| crystal | space group | system | functional | result |
|---|---|---|---|---|
| Pd4YCaSi2P2 | No. 99 | - | r2SCAN | DOS within ~0.2 eV of E_F 0.382 states/eV per atom |
| RhCuZrMg | No. 111 | - | r2SCAN | DOS within ~0.4 eV of E_F 0.586 states/eV per atom; G_Hill 42.27 GPa; VRH-averaged elastic modulus E 113.6 GPa; elastic stiffness coefficient c11 161.9 GPa; elastic stiffness coefficient c12 105.4 GPa; elastic stiffness coefficient c13 97.74 GPa |
| PtBaGe2 | No. 166 | - | r2SCAN | lattice parameter a 4.279 Å; lattice parameter c 17.89 Å; mass density 8.385 g/cm^3; mean NN distance 2.770 Å |
| C4H12I4N2 | No. 2 | 3 GPa | HLE17 | hole conductivity effective mass (directional harmonic mean) 1.467 m_0 |
| GeSi4C2 | R3m | +1% biaxial strain in the (0001) plane | r2SCAN | lattice parameter a 3.416 Å; lattice parameter c 60.66 Å; mass density 3.397 g/cm^3; mean NN distance 1.995 Å; minimum distance from Ge to its nearest neighbors 2.068 Å; longest Ge–neighbour distance in the first coordination sphere 2.427 Å |
| SiBi4Te7 | No. 164 | 2 GPa | rev-vdW-DF2 | computed energy gap 0.29 eV |
| CdPbAs2 | Ama2 | - | r2SCAN | optical reflectivity at a wavelength of 589 nm 34.06 %; 589 nm refractive index 2.944; imaginary part of the refractive index at 589 nm 1.518; 193 nm refractive index 1.184; imaginary part of the refractive index at 193 nm 2.137 |
| Fe2HfGe | No. 225 | - | PBEsol | wavenumber of the lowest-lying optical phonon at the Brillouin zone centre (negative if imaginary) 197.2 1/cm |
| BeCu2GeO4 | I-4 | - | r2SCAN | DOS within ~0.2 eV of E_F 0.503 states/eV per atom |
| Nb2NiS4Se2 | No. 12 | sheared by +2.4% between the [001] and [010] axes | r²SCAN+D3(BJ) | DOS within ~0.2 eV of E_F 0.175 states/eV per atom; strain energy per atom 0.812 meV atom⁻¹; tangential stress 0.548 GPa |
| In3Pd4 | No. 148 | - | r2SCAN | lattice parameter a 12.17 Å; lattice parameter c 5.614 Å; mass density 10.66 g/cm^3; mean NN distance 2.740 Å |
| WFeO4Cl | No. 59 | ferromagnetic alignment | HSE06 | computed energy gap 3.15 eV |